DFT results

With PBEsol, we obtain for the (100) surface plane of Mo4Nb5 (space group I4/mmm) (14.4 Å thin film) a γ_surf of 3.58 J m-2.

With HSE06, we obtain for the (100) surface plane of InNi2Te (space group Pbcm) (7.9 Å thin film) (remark: doubtful: it includes the strain energy of another functional's geometry) a γ_surf of 1.24 J m-2.

With HSE06, we obtain for the (001) surface of Ir2Ni (space group Pnma) (11.8 Å film) (remark: doubtful: it includes the strain energy of another functional's geometry) a γ_surf of 2.65 J m-2.

With MS-PBEl, we obtain for the (110) surface plane of AlPdTiZn (space group F-43m) (10.9 Å thin film) (remark: doubtful: it includes the strain energy of another functional's geometry) a γ_surf of 1.42 J m-2.

Calculations on the (100) surface of GaAl4As3Sb2 (space group I-4m2) (8.3 Å film) with HSE06 yield a γ_surf of 0.66 J m-2.

With MEAM (force field), we obtain for the (100) surface of VNi3 (space group Pmmn) (4.0 Å film) a γ_surf of 2.00 J m-2.

Calculations on the (110) surface plane of BaSr3Zn2 (space group P4mm) (5.5 Å thin film) with HSE06 (remark: doubtful: it includes the strain energy of another functional's geometry) yield a γ_surf of 0.40 J m-2.

Calculations on the (001) surface plane of In2ScZn (space group Cmcm) (12.4 Å thin film) with r²SCAN yield a γ_surf of 0.88 J m-2.

Calculations on the (110) surface of LaPdGa4 (space group Cmcm) (4.2 Å film) with PET-OMat-S (machine-learned potential) yield a γ_surf of 0.87 J m-2.

With PBEsol, we obtain for the (110) surface plane of InPu (space group P4/mmm) (8.8 Å thin film) a γ_surf of 1.11 J m-2.

With HSE06, we obtain for the (010) surface plane of Ga2SSeTe (space group Cm) (7.8 Å thin film) a γ_surf of 0.25 J m-2.

Calculations on the (110) surface plane of AlCo2SbTa2 (space group I-42d) (10.2 Å thin film) with PBEsol yield a γ_surf of 2.55 J m-2.

Calculations on the (10-10) surface plane of As2Ga3Sb (space group P31m) (18.5 Å thin film) with LDA (remark: doubtful: it includes the strain energy of another functional's geometry) yield a γ_surf of 0.62 J m-2.

Calculations on the (11-20) surface of Hf3Co2NiSi3 (space group P3m1) (3.9 Å film) with r²SCAN yield a γ_surf of 1.83 J m-2.

Calculations on the (101) surface plane of Hf5Ru4V (space group P4/mmm) (12.6 Å thin film) with N12 (remark: not the ground state; doubtful: it includes the strain energy of another functional's geometry) yield a γ_surf of 2.93 J m-2.

Calculations on the (10-10) surface of Pd6Ge2S (space group P-62m) (12.0 Å film) with HSE06 (remark: doubtful: it includes the strain energy of another functional's geometry) yield a γ_surf of 1.30 J m-2.

With HSE06, we obtain for the (010) surface plane of Al7Co2Fe2 (space group C2/m) (3.7 Å thin film) (remark: doubtful: it includes the strain energy of another functional's geometry) a γ_surf of 1.95 J m-2.

Calculations on the (100) surface plane of Au3SbSn2 (space group C2/c) (10.2 Å thin film) with HSE06 (remark: doubtful: it includes the strain energy of another functional's geometry) yield a γ_surf of 0.40 J m-2.

With HSE06, we obtain for the (100) surface plane of CoLa4Te2 (space group I4/mmm) (7.3 Å thin film) (remark: doubtful: it includes the strain energy of another functional's geometry) a γ_surf of 0.54 J m-2.

With PBEsol, we obtain for the (11-20) surface plane of LaNiSi2 (space group R-3m) (3.9 Å thin film) a γ_surf of 1.50 J m-2.

With vdW-DF3-opt2, we obtain for the (10-10) surface of Sc3RhCu2 (space group P-3m1) (11.8 Å film) (remark: doubtful: it includes the strain energy of another functional's geometry) a γ_surf of 1.73 J m-2.

Calculations on the (110) surface plane of AlIrMgTi (space group F-43m) (13.1 Å thin film) with LDA (remark: doubtful: it includes the strain energy of another functional's geometry) yield a γ_surf of 2.04 J m-2.

Calculations on the (11-20) surface plane of AlBa2Pt (space group R3m) (8.9 Å thin film) with LDA (remark: doubtful: it includes the strain energy of another functional's geometry) yield a γ_surf of 0.57 J m-2.

With PET-OMat-S (machine-learned potential), we obtain for the (11-20) surface of SrAu3 (space group R-3m) (7.0 Å film) a γ_surf of 0.67 J m-2.